{"formula": "reactant complex of the gas-phase reaction HfCpCl3 + Si(NH2)4 → Hf(NHSi(NH2)3)CpCl2 + HCl", "case": "singlet; second reactant: a molecular model of an amino group; surface modeled: silicon nitride", "xc": "ωB97X-D3(BJ)", "hafnium–chlorine distance for the bond that the reaction cleaves [Å]": 2.50, "Mayer bond order of the reaction's scissile Hf–Cl bond": 0.88, "hydrogen–nitrogen distance for the bond that the reaction cleaves [Å]": 1.01, "Mayer bond order of the reaction's scissile H–N bond": 0.91, "Hf–N distance (bond formed in the reaction) [Å]": 2.37, "MBO of the Hf–N bond that forms in the reaction": 0.43}
{"formula": "MoO2Cl2 adsorbed on bare Cu(100)", "case": "coverage 0.99 per nm², intact", "xc": "r2SCAN+rVV10", "remark": "at best metastable, as a reacted form is lower in r2SCAN+rVV10", "min. d(Mo–Cu), adsorbate Mo to surface Cu [Å]": 2.55, "min. d(Cl–Cu), adsorbate Cl to surface Cu [Å]": 2.33, "min. d(O–Cu), adsorbate O to surface Cu [Å]": 1.99, "largest change in Mo-Cl bond length on adsorption [Å]": 0.390, "largest change in Mo-O bond length on adsorption [Å]": 0.108}
{"formula": "V_O in a-In-Ga-Zn-O (In:Ga:Zn = 2:1:3)", "xc": "DD-PBE0", "remark": "a learned potential made the glass; not checked against measurements; leaves out sites that trap nothing; some of its traps are shallow in r2SCAN, and may ionise in a larger cell", "site-to-site standard deviation of the +2/0 thermodynamic transition level [eV]": 0.37, "σ of ε(+2/0) over sites, after any downhill hop at each charge [eV]": 0.30, "inter-site standard deviation of the ε(+2/0) transition level, same-site charge states [eV]": 0.30}
{"formula": "cubic Y2O3", "sg": "Ia-3", "case": "Al on Y's site, in its lowest form at each charge", "xc": "r²SCAN", "remark": "not checked against measurements", "relaxation volume in charge state 0 [Å³]": -13.2, "minimum dE_f/dε over defect orientations for biaxial tensile strain in the (001) plane, charge state 0 [meV/%]": 92, "largest (most positive or least negative) strain derivative of the formation energy among defect orientations, (001) biaxial tension, q = 0 [meV/%]": 137, "strain derivative of the defect formation energy for uniaxial stress along [110] (tensile strain positive), charge state 0, minimum over defect orientations [meV/%]": 9, "strain derivative of the defect formation energy for uniaxial stress along [110] (tensile strain positive), charge state 0, maximum over defect orientations [meV/%]": 65}
{"formula": "Hf₀.₅Zr₀.₅O₂ (polar orthorhombic, Pca2_1) co-doped with Gd on 6.25% and Ce on 3.12% of cation sites, with charge-compensating vacancies on 1.56% of the O sublattice", "case": "0 GPa, one Zr₁₅Hf₁₄Gd₂CeO₆₃ quasirandom supercell, spatially uniform +P to −P switching, tetragonal pathway", "xc": "r2SCAN+rVV10", "average relative displacement of anions and cations on polarization reversal [Å]": 0.510, "path-averaged dynamical charge of the anion [e]": -1.96}
{"formula": "the reaction NbH3Cp2(g) + 2 SiH3CH3(g) → NbSi2(s) + 2 CpH(g) + 5/2 H2(g) + 2 CH4(g)", "xc": "ωB97M(2) with measured sublimation enthalpies and rev-vdW-DF2's formation energy of the solid", "remark": "the same calculation in ωB97M-V missed its lab check", "reaction enthalpy at 298 K [eV]": -1.16}
{"formula": "wurtzite AlN with Mg on 4.17% of the cation sites and O on 4.17% of the anion sites", "case": "no applied stress, one quasirandom Al₄₆Mg₂N₄₆O₂ supercell, single-domain homogeneous reversal by way of the h-BN-type structure", "xc": "GGA-PBEsol", "spontaneous polarization P_s (half the switched charge along c) [μC/cm²]": 130.4}
{"formula": "HfZrO4", "sg": "Pc", "case": "vacancy of O next to a vacancy of O, polar orthorhombic phase, Hf and Zr in alternate (001) planes, charge 0, on the O site with 2 Hf at 2.12 to 2.24 Å and 2 Zr at 2.15 to 2.26 Å, atom: Zr with 5 O at 2.03 to 2.24 Å, 2.1 Å from the defect", "xc": "r2SCAN ΔSCF", "remark": "such values missed their lab check, which had only other elements", "E_B(Zr 3d) − E_B(Zr 3d, perfect crystal) [eV]": -1.61, "initial-state contribution to the Zr 3d core-level shift relative to the perfect crystal [eV]": -0.72, "final-state contribution to the Zr 3d core-level shift relative to the perfect crystal [eV]": -0.89}
{"formula": "hcp Ru(10-11) with a flat, clean surface", "case": "terminated with the top layer 0.34 Å above the second layer, surface cell area 105 Å²", "xc": "LAK + Boltzmann transport", "remark": "the same calculation in r2SCAN missed its lab check", "1 - p (0 for a specular surface)": 0.525, "(ρ_film − ρ_0)·t/2 for a thick film with two identical surfaces, averaged over current directions [μΩ cm nm]": 4.72, "(ρ − ρ_bulk)·d per surface of a thick film, current parallel to [12̄10] [μΩ cm nm]": 3.95, "(ρ − ρ_bulk)·d per surface of a thick film, current parallel to [101̄2̄] [μΩ cm nm]": 5.49, "diffuse fraction (1 − p) for the unrelaxed atomic positions, 0 for mirror-like reflection": 0.531, "thickness-normalized surface resistivity contribution, Δρ·t per surface, thick film, hypothetical perfectly diffuse surface [μΩ cm nm]": 8.99}
{"formula": "initially bare Si(111), with adatoms and rest atoms (2×2), after adsorbing 5.2 H per nm²", "case": "removal of one surface atom as SiH2(g), 1.53 nm² cell", "xc": "r2SCAN+rVV10", "remark": "not checked against measurements; a rebuilt layer, which a real surface needn't reach; an upper bound", "energy of removal at the most favourable site found, using surface ligands where any are needed [eV]": 5.24}
{"formula": "[Al(N(CH₃)₂)3Br] adsorbed on the Al₃Sc(111) slab with both Al and Sc in its terminating layer", "xc": "r2SCAN+rVV10//rev-vdW-DF2", "remark": "the same calculation in rev-vdW-DF2 missed its lab check", "reaction energy of formation from solid aluminum and the gases HBr, CH₄, NH₃ and H₂ [eV]": 1.78}
{"formula": "B1 MgO", "case": "Cᵢ migration, path: the lowest for long-range travel, charge 0", "xc": "r²SCAN", "remark": "the supercell may bias an open shell's anisotropy; not checked against measurements", "ΔP_min, lowest principal value of the transition-state elastic dipole tensor less the orientational average of the ground-state one (P > 0 for expansion) [eV]": -9.2, "intermediate principal component of the activation elastic dipole, saddle point minus orientation-averaged ground state (positive if it expands the crystal) [eV]": 1.4, "maximum eigenvalue of the elastic dipole difference P_saddle − ⟨P_gs⟩, with ⟨ ⟩ the average over orientations (positive = expansive) [eV]": 10.4}